Simulation summary

GaVO₄ (#82) was studied in PBEsol (remark: without LO-TO splitting), where its maximum zone-center phonon frequency (no LO-TO splitting) equals 984 cm-1.
Within PBEsol, ordered CuIn₀.₅Ga₀.₅SeTe (#5) (biaxially strained by +1.5% in the (001) plane) (remark: without LO-TO splitting) is found to have a maximum zone-center phonon frequency (no LO-TO splitting) of 204 cm-1.
Within PBEsol+U, NiSnF6 (R-3) (at 5 GPa) (remark: without LO-TO splitting) is found to have a maximum zone-center phonon frequency (no LO-TO splitting) of 577 cm-1.
SrPbCdO2Br2 (Cm) (on the lattice of BaPbCdO2Br2) was studied in SevenNet-l3i5 (machine-learned potential) (remark: without LO-TO splitting), where its maximum zone-center phonon frequency (no LO-TO splitting) equals 465 cm-1.
Mg₃Y₃PtSi₂ (#189) was studied in PET-OMat-S (machine-learned potential) (remark: without LO-TO splitting), where its maximum zone-center phonon frequency (no LO-TO splitting) equals 308 cm-1.
Within r2SCAN, NbW4Mo (C2/m) (remark: without LO-TO splitting) is found to have a maximum zone-center phonon frequency (no LO-TO splitting) of 272 cm-1.
Within rigid-ion Morse (force field), α-SrSiO₃ (#15) (biaxially strained by +1.6% in the (100) plane) (remark: without LO-TO splitting) is found to have a maximum zone-center phonon frequency (no LO-TO splitting) of 1005 cm-1.
Within PET-MAD-S 1.6 (machine-learned potential), La₆Te₄SO (#12) (pressure: 2 GPa) (remark: without LO-TO splitting) is found to have a maximum zone-center phonon frequency (no LO-TO splitting) of 258 cm-1.
Sn₂Hg₂ZnS₅ (#119) was studied in PBEsol (remark: without LO-TO splitting), where its maximum zone-center phonon frequency (no LO-TO splitting) equals 282 cm-1.
Within SevenNet-l3i5 (machine-learned potential), WV2C2 (R-3m) (on the lattice of TiV2C2) (remark: without LO-TO splitting) is found to have a maximum zone-center phonon frequency (no LO-TO splitting) of 484 cm-1.
Within r2SCAN, Ag10InSn (C2/m) (-1.5% biaxial strain in the (001) plane) (remark: without LO-TO splitting) is found to have a maximum zone-center phonon frequency (no LO-TO splitting) of 161 cm-1.
Within r2SCAN, ordered In₀.₂₅Al₀.₇₅Bi (#8) (using the InAl₃Sb₄ cell parameters) (remark: without LO-TO splitting) is found to have a maximum zone-center phonon frequency (no LO-TO splitting) of 326 cm-1.
ZrTiPd (P4/nmm) (-0.8% biaxial strain in the (001) plane) was studied in r2SCAN (remark: without LO-TO splitting), where its maximum zone-center phonon frequency (no LO-TO splitting) equals 296 cm-1.
Within r2SCAN, Mo₂N (#166) (remark: without LO-TO splitting) is found to have a maximum zone-center phonon frequency (no LO-TO splitting) of 625 cm-1.
Within HSE06, BaAg2Si2 (I4/mmm) (remark: without LO-TO splitting) is found to have a maximum zone-center phonon frequency (no LO-TO splitting) of 378 cm-1.
Within optB88-vdW, AgSc2AsSe2 (I-4m2) (remark: without LO-TO splitting) is found to have a maximum zone-center phonon frequency (no LO-TO splitting) of 270 cm-1.
Within BEEF-vdW, Ag₄IrCu (#97) (remark: without LO-TO splitting) is found to have a maximum zone-center phonon frequency (no LO-TO splitting) of 246 cm-1.
Within r2SCAN, Fe₂Co (#164) (biaxially strained by +3% in the (0001) plane) (remark: without LO-TO splitting) is found to have a maximum zone-center phonon frequency (no LO-TO splitting) of 303 cm-1.
La6MoO12 (R-3) (+1.5% biaxial strain in the (10-10) plane) was studied in PBEsol (remark: without LO-TO splitting), where its maximum zone-center phonon frequency (no LO-TO splitting) equals 698 cm-1.
Within GFN1-xTB (tight binding), Ge₅C (#156) (remark: without LO-TO splitting) is found to have a maximum zone-center phonon frequency (no LO-TO splitting) of 515 cm-1.
Within PBEsol, SnPtSe₄ (#10) (remark: without LO-TO splitting) is found to have a maximum zone-center phonon frequency (no LO-TO splitting) of 212 cm-1.
Within PBEsol, AlGaZnO₄ (#160) (remark: without LO-TO splitting) is found to have a maximum zone-center phonon frequency (no LO-TO splitting) of 731 cm-1.
tetragonal PbTiO₃ (applied [110]–[001] shear of +3%) was studied in r2SCAN (remark: without LO-TO splitting), where its maximum zone-center phonon frequency (no LO-TO splitting) equals 741 cm-1. Measurements on unstrained PbTiO3 (tetragonal, P4mm) find a highest zone-centre phonon of 794 cm⁻¹ (single crystal, A1(LO3) mode, Raman).
CuGa₂AsTe₂ (#119) was studied in LDA (remark: without LO-TO splitting), where its maximum zone-center phonon frequency (no LO-TO splitting) equals 257 cm-1.
Within HSEsol, WCu₂ (#139) (remark: without LO-TO splitting) is found to have a maximum zone-center phonon frequency (no LO-TO splitting) of 242 cm-1.
InGaNBi (#156) was studied in r2SCAN (remark: without LO-TO splitting), where its maximum zone-center phonon frequency (no LO-TO splitting) equals 593 cm-1.
Within CHGNet 0.3.0 (machine-learned potential), Cs₂MoOBr₅ (#107) (remark: without LO-TO splitting) is found to have a maximum zone-center phonon frequency (no LO-TO splitting) of 802 cm-1.
BaSr₂NbSn₂O₉ (#156) was studied in MACE-MPA-0 (machine-learned potential) (remark: without LO-TO splitting), where its maximum zone-center phonon frequency (no LO-TO splitting) equals 625 cm-1.
Within PET-OMat-S (machine-learned potential), ordered AlP₀.₄As₀.₂Sb₀.₄ (#160) (biaxially strained by -1% in the (0001) plane) (remark: without LO-TO splitting) is found to have a maximum zone-center phonon frequency (no LO-TO splitting) of 428 cm-1.
Within rVV10, WO₂Cl₂ (#26) (-3% (100) biaxial strain, out-of-plane dimension fixed) (remark: without LO-TO splitting) is found to have a maximum zone-center phonon frequency (no LO-TO splitting) of 1012 cm-1.
Cs4AuCuAs2 (C2/m) (at 2 GPa) was studied in PBEsol (remark: without LO-TO splitting), where its maximum zone-center phonon frequency (no LO-TO splitting) equals 279 cm-1.
Within MACE-MPA-0 (machine-learned potential), Y₂CuZnSb₂O₂ (#115) (remark: without LO-TO splitting) is found to have a maximum zone-center phonon frequency (no LO-TO splitting) of 456 cm-1.